Simulation summary

Calculations on ordered ZrI₀.₅Br₁.₅ in P6̄m2 with r2SCAN+rVV10 yield an E_form of -1.37 eV/atom.
Calculations on thiogallate-type cadmium aluminum selenide with r2SCAN+rVV10 yield an E_form of -0.95 eV/atom.
With DFT-r2SCAN, we obtain for thiospinel CuNi₂S₄ an E_form of -0.43 eV/atom.
With r2SCAN+rVV10, we obtain for ordered Na₀.₅Li₀.₅GaS₂ in I4̄ an E_form of -1.14 eV/atom.
Calculations on ilmenite-type silver antimonate with optB86b-vdW yield an E_form of -1.05 eV/atom.
With DFT-PBE, we obtain for GaPtZr in Pnma an E_form of -0.94 eV/atom.
With r2SCAN+rVV10, we obtain for CsLaSnSe4 in P21 an E_form of -1.43 eV/atom.
Calculations on LiCrVF6 in P-31c with DFT-PBE yield an E_form of -2.69 eV/atom.